Computed values

* monoclinic W$_{6}$Mo$_{2}$Nb$_{2}$Ta (space group Cm): HSE06 hybrid DFT (remark: doubtful: it includes the strain energy of another functional's geometry) ΔE$_{mix}$ vs. C2/m TaNb$_{2}$W$_{8}$ and C2/m TaNb$_{2}$Mo$_{8}$ -5.219 meV atom⁻¹